Crystal & Space group & System & Method & Remark & γ$_{surf}$ [J m-2] \\
\hline
HfBi & P4/nmm & (001) surface & r2SCAN+rVV10 & - & 0.26 \\
Pt$_{7}$Ga(331) & No. 225 & - & DFT-r2SCAN & - & 1.74 \\
CdI2-type HfTe$_{2}$(0001) & - & - & DFT-r2SCAN & - & 0.04 \\
Ca3Rh4Sn4 & I-43m & (310) surface & DFT-r2SCAN & perhaps lowered by a distortion & 1.09 \\
TaReSi(11-21) & No. 189 & - & r2SCAN+rVV10 & - & 2.40 \\
Sr$_{9}$Pb$_{3}$O$_{2}$(10-10) & No. 164 & - & DFT-r2SCAN & - & 0.60 \\
NiCd(111) & No. 227 & - & DFT-r2SCAN & - & 1.03 \\
KInSe$_{2}$(103) & No. 122 & - & r2SCAN+rVV10 & - & 0.49 \\